hexagonal Ru in P63/mmc, No. 194, interstitial fluorine, under 1 bar each of HF and H2, if no compound forms by r2SCAN+rVV10 on rescaled r2SCAN geometries (remark: not checked against measurements) → base-10 logarithm of the solid solubility of fluorine at 100 °C in atoms per matrix atom -84.8, base-10 logarithm of the solid solubility of fluorine at 400 °C in atoms per matrix atom -49.2, base-10 logarithm of the solid solubility of fluorine at 800 °C in atoms per matrix atom -32.6
Mo3Al in Pm-3n, interstitial F, under 1 bar of F2, if no compound forms by PBEsol on rescaled r2SCAN geometries (remark: not checked against measurements) → base-10 logarithm of the solid solubility of fluorine at 100 °C in atoms per matrix atom -22.6, base-10 logarithm of the solid solubility of fluorine at 400 °C in atoms per matrix atom -14.3, base-10 logarithm of the solid solubility of fluorine at 800 °C in atoms per matrix atom -10.4
hexagonal Pd2Si in P-62m, No. 189, interstitial fluorine, under 1 bar of F2, if no compound forms by r2SCAN meta-GGA (remark: not checked against measurements; beyond the dilute limit, so only a formal value) → base-10 logarithm of the solid solubility of fluorine at 100 °C in atoms per matrix atom 13.0, base-10 logarithm of the solid solubility of fluorine at 400 °C in atoms per matrix atom 5.3, base-10 logarithm of the solid solubility of fluorine at 800 °C in atoms per matrix atom 1.8
cubic Co in Fm-3m, No. 225, interstitial fluorine, ferromagnetic, under 1 bar each of HF and H2, if no compound forms by r2SCAN on rescaled RPBE geometries (remark: not checked against measurements; this functional tends to overestimate metals' moments) → base-10 logarithm of the solid solubility of fluorine at 100 °C in atoms per matrix atom -53.2, base-10 logarithm of the solid solubility of fluorine at 400 °C in atoms per matrix atom -31.5, base-10 logarithm of the solid solubility of fluorine at 800 °C in atoms per matrix atom -21.4
hexagonal TaN in P-6m2, No. 187, interstitial fluorine, under 1 bar each of HF and H2, if no compound forms by PBEsol on rescaled r2SCAN geometries (remark: not checked against measurements) → base-10 logarithm of the solid solubility of fluorine at 100 °C in atoms per matrix atom -60.2, base-10 logarithm of the solid solubility of fluorine at 400 °C in atoms per matrix atom -35.9, base-10 logarithm of the solid solubility of fluorine at 800 °C in atoms per matrix atom -24.5
cubic Cu in Fm-3m, No. 225, one fluorine atom captured by a single vacancy, vacancies in equilibrium, under 1 bar of F2, if no compound forms by r2SCAN+rVV10 on rescaled r2SCAN geometries (remark: not checked against measurements; it has a very soft mode at the vacancy, so its vibrations are rough; beyond the dilute limit, so only a formal value) → base-10 logarithm of the solid solubility of fluorine at 100 °C in atoms per matrix atom 7.8, base-10 logarithm of the solid solubility of fluorine at 400 °C in atoms per matrix atom 3.5, base-10 logarithm of the solid solubility of fluorine at 800 °C in atoms per matrix atom 1.6
cubic HfN in Fm-3m, No. 225, interstitial fluorine, under 1 bar of F2, if no compound forms by r2SCAN+rVV10 on rescaled r2SCAN geometries (remark: not checked against measurements) → base-10 logarithm of the solid solubility of fluorine at 100 °C in atoms per matrix atom -5.4, base-10 logarithm of the solid solubility of fluorine at 400 °C in atoms per matrix atom -5.2, base-10 logarithm of the solid solubility of fluorine at 800 °C in atoms per matrix atom -5.0
CoSi in P213, interstitial F, under 1 bar each of HF and H2, if no compound forms by PBEsol on rescaled r2SCAN geometries (remark: not checked against measurements) → base-10 logarithm of the solid solubility of fluorine at 100 °C in atoms per matrix atom -80.4, base-10 logarithm of the solid solubility of fluorine at 400 °C in atoms per matrix atom -46.7, base-10 logarithm of the solid solubility of fluorine at 800 °C in atoms per matrix atom -30.9
hexagonal TaSi2 in P6222, No. 180, interstitial fluorine, under 1 bar of F2, if no compound forms by RPBE on rescaled r2SCAN geometries (remark: not checked against measurements) → base-10 logarithm of the solid solubility of fluorine at 100 °C in atoms per matrix atom -23.0, base-10 logarithm of the solid solubility of fluorine at 400 °C in atoms per matrix atom -14.7, base-10 logarithm of the solid solubility of fluorine at 800 °C in atoms per matrix atom -10.7
cubic Mo in Im-3m, No. 229, interstitial fluorine, under 1 bar of F2, if no compound forms by PBEsol on rescaled r2SCAN geometries (remark: not checked against measurements) → base-10 logarithm of the solid solubility of fluorine at 100 °C in atoms per matrix atom -27.1, base-10 logarithm of the solid solubility of fluorine at 400 °C in atoms per matrix atom -16.7, base-10 logarithm of the solid solubility of fluorine at 800 °C in atoms per matrix atom -11.9
hexagonal Ti in P63/mmc, No. 194, one fluorine atom captured by a single vacancy, vacancies in equilibrium, under 1 bar of F2, if no compound forms by PBEsol on rescaled r2SCAN geometries (remark: not checked against measurements; beyond the dilute limit, so only a formal value) → base-10 logarithm of the solid solubility of fluorine at 100 °C in atoms per matrix atom 23.0, base-10 logarithm of the solid solubility of fluorine at 400 °C in atoms per matrix atom 11.2, base-10 logarithm of the solid solubility of fluorine at 800 °C in atoms per matrix atom 5.8
OsAl in Pm-3m, interstitial F, under 1 bar each of HF and H2, if no compound forms by PBEsol on rescaled r2SCAN geometries (remark: not checked against measurements) → base-10 logarithm of the solid solubility of fluorine at 100 °C in atoms per matrix atom -60.2, base-10 logarithm of the solid solubility of fluorine at 400 °C in atoms per matrix atom -35.1, base-10 logarithm of the solid solubility of fluorine at 800 °C in atoms per matrix atom -23.3
tetragonal Ti2N in P42/mnm, No. 136, interstitial fluorine, under 1 bar of F2, if no compound forms by r2SCAN meta-GGA (remark: not checked against measurements; beyond the dilute limit, so only a formal value) → base-10 logarithm of the solid solubility of fluorine at 100 °C in atoms per matrix atom 34.2, base-10 logarithm of the solid solubility of fluorine at 400 °C in atoms per matrix atom 17.1, base-10 logarithm of the solid solubility of fluorine at 800 °C in atoms per matrix atom 9.2
WN in Pm-3m, interstitial F, F takes a site of N and pushes that atom out, under 1 bar of F2, if no compound forms by PBEsol on rescaled r2SCAN geometries (remark: not checked against measurements; the lowest interstitial has a host atom off its site, which may take a high barrier to reach; in the undisturbed crystal it would dissolve less, bind to vacancies much more strongly and perhaps move faster; beyond the dilute limit, so only a formal value) → base-10 logarithm of the solid solubility of fluorine at 100 °C in atoms per matrix atom 5.3, base-10 logarithm of the solid solubility of fluorine at 400 °C in atoms per matrix atom 1.2, base-10 logarithm of the solid solubility of fluorine at 800 °C in atoms per matrix atom -0.7
cubic Ta in Im-3m, No. 229, one fluorine atom captured by a single vacancy, vacancies in equilibrium, under 1 bar each of HF and H2, if no compound forms by RPBE on rescaled r2SCAN geometries (remark: not checked against measurements) → base-10 logarithm of the solid solubility of fluorine at 100 °C in atoms per matrix atom -38.2, base-10 logarithm of the solid solubility of fluorine at 400 °C in atoms per matrix atom -22.7, base-10 logarithm of the solid solubility of fluorine at 800 °C in atoms per matrix atom -15.4
cubic Ni in Fm-3m, No. 225, one fluorine atom captured by a single vacancy, ferromagnetic, vacancies in equilibrium, under 1 bar each of HF and H2, if no compound forms by PBEsol on rescaled RPBE geometries (remark: not checked against measurements) → base-10 logarithm of the solid solubility of fluorine at 100 °C in atoms per matrix atom -48.7, base-10 logarithm of the solid solubility of fluorine at 400 °C in atoms per matrix atom -28.2, base-10 logarithm of the solid solubility of fluorine at 800 °C in atoms per matrix atom -18.6
W in Pm-3n, F trapped at a vacancy, the lowest of the inequivalent W sites, vacancies in equilibrium, under 1 bar each of HF and H2, if no compound forms by r2SCAN meta-GGA (remark: not checked against measurements) → base-10 logarithm of the solid solubility of fluorine at 100 °C in atoms per matrix atom -74.1, base-10 logarithm of the solid solubility of fluorine at 400 °C in atoms per matrix atom -42.8, base-10 logarithm of the solid solubility of fluorine at 800 °C in atoms per matrix atom -28.2
cubic Pt in Fm-3m, No. 225, interstitial fluorine, under 1 bar of F2, if no compound forms by r2SCAN meta-GGA (remark: not checked against measurements; run without spin, though r2SCAN would give the crystal moments) → base-10 logarithm of the solid solubility of fluorine at 100 °C in atoms per matrix atom -35.3, base-10 logarithm of the solid solubility of fluorine at 400 °C in atoms per matrix atom -21.3, base-10 logarithm of the solid solubility of fluorine at 800 °C in atoms per matrix atom -14.8
IrO2 in P42/mnm, interstitial F, under 1 bar each of HF and H2, if no compound forms by RPBE on rescaled r2SCAN geometries (remark: not checked against measurements) → base-10 logarithm of the solid solubility of fluorine at 100 °C in atoms per matrix atom -72.4, base-10 logarithm of the solid solubility of fluorine at 400 °C in atoms per matrix atom -42.3, base-10 logarithm of the solid solubility of fluorine at 800 °C in atoms per matrix atom -28.2
tetragonal TiAlN2 in I41/amd, No. 141, interstitial fluorine, F takes a site of N and pushes that atom out, under 1 bar each of HF and H2, if no compound forms by RPBE on rescaled r2SCAN geometries (remark: not checked against measurements) → base-10 logarithm of the solid solubility of fluorine at 100 °C in atoms per matrix atom -66.9, base-10 logarithm of the solid solubility of fluorine at 400 °C in atoms per matrix atom -39.2, base-10 logarithm of the solid solubility of fluorine at 800 °C in atoms per matrix atom -26.2
cubic ScAl in Pm-3m, No. 221, interstitial fluorine, under 1 bar each of HF and H2, if no compound forms by r2SCAN meta-GGA (remark: not checked against measurements; beyond the dilute limit, so only a formal value) → base-10 logarithm of the solid solubility of fluorine at 100 °C in atoms per matrix atom 1.1, base-10 logarithm of the solid solubility of fluorine at 400 °C in atoms per matrix atom -1.1
IrAl in Pm-3m, interstitial F, under 1 bar of F2, if no compound forms by r2SCAN+rVV10 on rescaled r2SCAN geometries (remark: not checked against measurements; the real crystal is probably full of vacancies, unlike this ideal one) → base-10 logarithm of the solid solubility of fluorine at 100 °C in atoms per matrix atom -30.1, base-10 logarithm of the solid solubility of fluorine at 400 °C in atoms per matrix atom -18.3, base-10 logarithm of the solid solubility of fluorine at 800 °C in atoms per matrix atom -12.8
orthorhombic TiSi2 in Cmcm, No. 63, interstitial fluorine, under 1 bar each of HF and H2, if no compound forms by RPBE on rescaled r2SCAN geometries (remark: not checked against measurements) → base-10 logarithm of the solid solubility of fluorine at 100 °C in atoms per matrix atom -50.7, base-10 logarithm of the solid solubility of fluorine at 400 °C in atoms per matrix atom -30.1, base-10 logarithm of the solid solubility of fluorine at 800 °C in atoms per matrix atom -20.5
Ta2N in P-31m, interstitial F, under 1 bar each of HF and H2, if no compound forms by r2SCAN meta-GGA (remark: not checked against measurements) → base-10 logarithm of the solid solubility of fluorine at 100 °C in atoms per matrix atom -36.9, base-10 logarithm of the solid solubility of fluorine at 400 °C in atoms per matrix atom -22.8, base-10 logarithm of the solid solubility of fluorine at 800 °C in atoms per matrix atom -16.2